Q: What does r²SCAN+D3(BJ) give for an arsenic-for-sulfur substitution (AsS) (site 1 of 4) in hexagonal Mo2 S8 Ta1 Zr1 in P-6m2 (1 in 32)?
A: The energy of substitution is 2.69 eV.

Task: estimate the DFT-PBEsol result for an iodine-for-selenium substitution (ISe) (site 2 of 2) in triclinic In2 S2 Se2 Zn1 in P1 (1 in 10).
Answer: energy of substitution 1.09 eV

Q: What does BEEF-vdW give for tetragonal Ca4 Ga1 P1 in P4/mmm?
A: The electronic density of states near the Fermi level (within about 0.4 eV) is 0.471 states/eV per atom.

Task: estimate the optB88-vdW result for Ba2Zn4Ga3Ge in C222.
Answer: electronic density of states near the Fermi level (within about 0.4 eV) 0.443 states/eV per atom

Q: What does DFT (r2SCAN) give for Mo2Ru3Co3 in Amm2?
A: The electronic density of states near the Fermi level (within about 0.4 eV) is 0.832 states/eV per atom.

Task: estimate the DFT (r2SCAN) result for tetragonal Mn1 Rh1 Zr2 in P4/mmm.
Answer: incompressibility 171 GPa

Q: What does hybrid DFT (HSE06) give for orthorhombic Ca1 N2 Ti1(100) in Pmmn (5.4 Å film)?
A: The valence band maximum below the vacuum level is 4.09 eV.

Task: estimate the r²SCAN+D4 result for monoclinic Ga1 In1 S1 Se1 in Cm.
Answer: hole effective mass (harmonic mean over directions) 0.335 mₑ

Task: estimate the DFT-PBEsol result for a neutral palladium vacancy (VPd) in a sheet of Ge1 Pd1 Se4 (36-atom cell).
Answer: work function Φ 5.65 eV

Task: estimate the DFT (r2SCAN) result for the (100) surface of Pb4SnSe5 in Immm (6.4 Å film).
Answer: work function Φ 4.50 eV

Q: What does HISS give for monoclinic I3 Y2 in C2/m?
A: The calculated maximum bandgap in the neighbourhood of the Fermi energy is 0.915 eV and the calculated energy gap between occupied and unoccupied states is 0.915 eV.

Task: estimate the PET-OMat-S (machine-learned potential) result for the (10-10) surface of KBiTe2 in R-3m (3.9 Å film).
Answer: surface formation energy 0.30 J/m2

Q: What does hybrid DFT (HSE06) give for CuAl2-type FeSn2 (remark: not the ground state)?
A: The electronic density of states near the Fermi level (within about 0.4 eV) is 0.355 states/eV per atom, the spin polarization around the Fermi energy is -0.76 % and the highest spin magnetic moment among all atomic sites is 2.953 μ_B.
As measured, FeSn2 (I4/mcm) has an ordered moment of 1.6 μB (tetragonal, for Fe, neutron diffraction).

Q: What does hybrid DFT (HSE06) give for orthorhombic In1 N3 Sc2 in Cmcm?
A: The enthalpy of formation is -1.27 eV/atom.

Q: What does rev-vdW-DF2 give for orthorhombic Al2 O5 Si1 in Cmcm?
A: The electron effective mass m* is 0.41 mₑ.

Q: What does DFT (r2SCAN) give for Sc substituting for Pd in pyrite-type PdN2 in Pa-3 (1 in 8) (remark: doubtful)?
A: The energy of substitution is -3.58 eV.

Q: What does DFT (r2SCAN) give for a film with its surfaces parallel to the (10-10) planes of Ba2 S3 Y1 (about 14 Å thick (on the ordered crystal's own axes), with Sr for the outermost Ba)?
A: The electronic density of states near the Fermi level (within about 0.2 eV) is 0.317 states/eV per atom.

Q: What does PBE0 give for monoclinic Bi1 P1 Rh2 S2 in P21?
A: The strong-absorption onset (α = 10 μm⁻¹) is 2.246 eV, the power reflection coefficient at 589 nm is 44.94 %, the n(589 nm) is 5.064, the k (589 nm) is 0.128, the n(193 nm) is 1.974 and the k (193 nm) is 2.538.

Q: What does PET-OMat-S (machine-learned potential) give for CrRh8 in I4/mmm?
A: The isotropic shear modulus μ (Hill approximation) is 144.8 GPa, the VRH-averaged elastic modulus E is 359.0 GPa, the stiffness matrix element C11 is 445.9 GPa, the stiffness matrix element C12 is 82.91 GPa, the stiffness matrix element C13 is 164.2 GPa and the stiffness matrix element C33 is 358.6 GPa.

Q: What does hybrid DFT (HSE06) give for a hafnium-for-calcium substitution (HfCa) (site 1 of 3) in rhombohedral Ca5 S8 Y3 in R-3m (1 in 10)?
A: The electronic density of states near the Fermi level (within about 0.4 eV) is 0.298 states/eV per atom.

Task: estimate the DFT-PBEsol result for orthorhombic Cu2 In1 Sb1 in Pmc21.
Answer: density 8.483 g cm⁻³, average nearest-neighbor distance 2.593 Å, cell length a 4.083 Å, lattice constant b 5.187 Å, c lattice constant 6.723 Å and mean interatomic distance between antimony and its 7 nearest neighbouring atoms 2.795 Å

Q: What does HSEsol give for orthorhombic In1 Po1 Rb1(001) in Cmcm (13.8 Å film) (remark: doubtful: this k-mesh is coarse for a metal)?
A: The valence band maximum below the vacuum level is 3.56 eV.

Task: estimate the MACE-MPA-0 (machine-learned potential) result for tetragonal In2 Ni4 Sr1 in I4/mcm.
Answer: enthalpy of formation -0.20 eV/atom

Q: What does DFT (r2SCAN) give for F substituting for O (4-fold site) in RbFeS2O8 in P-3 (1 in 24) (remark: not the ground state)?
A: The total magnetic moment per cell is 14 μ_B and the highest spin magnetic moment among all atomic sites is 3.941 μ_B.

Task: estimate the DFT (LDA) result for monoclinic Cd1 Cu1 Ga1 S3(010) in Cm (7.7 Å film).
Answer: E_vac − E_CBM 4.24 eV

Q: What does rMS-RPBEl give for Mo substituting for Ti in Ti2Nb3Ge3 in P63/mcm (1 in 8) (remark: doubtful: the cells may differ in a second way, such as a distortion that only some of them made, so their differences needn't come from the stated change)?
A: The electronic density of states near the Fermi level (within about 0.4 eV) is 0.815 states/eV per atom.

Task: estimate the DFT (r2SCAN) result for tetragonal Ga10 La2 Pd1 in I4/mmm.
Answer: cell length a 4.414 Å, c lattice constant 26.06 Å, density 7.073 g cm⁻³, average nearest-neighbor distance 2.647 Å and shortest nearest-neighbor distance 2.447 Å

Task: estimate the DFT-PBEsol result for a silicon-for-gallium substitution (SiGa) (site 1 of 3) in monoclinic Al1 Ga3 N3 P1 in Pm (1 in 12).
Answer: calculated energy gap between occupied and unoccupied states 0.000 eV

Task: estimate the DFT-PBEsol result for orthorhombic In2 Ni1(010) in Fddd (11.7 Å film).
Answer: electronic density of states near the Fermi level (within about 0.2 eV) 0.461 states/eV per atom

Q: What does DFT (r2SCAN) give for a bismuth-for-sulfur substitution (BiS) (site 3 of 3) in hexagonal Al1 Mn1 S7 Y3 in P63 (1 in 14) (remark: not the ground state)?
A: The total magnetic moment per cell is 9 μ_B and the highest spin magnetic moment among all atomic sites is 4.221 μ_B.

Task: estimate the r²SCAN-L result for tetragonal Fe2 Hg1 Pd12 Zn1 in I4/mmm (remark: doubtful: it includes the strain energy of another functional's geometry).
Answer: enthalpy of formation -0.14 eV/atom

Q: What does r²SCAN+rVV10 give for Y substituting for Cd in Cu2CdGeTe4 in I-42m (1 in 4)?
A: The calculated maximum bandgap in the neighbourhood of the Fermi energy is 0.218 eV and the calculated energy gap between occupied and unoccupied states is 0.000 eV.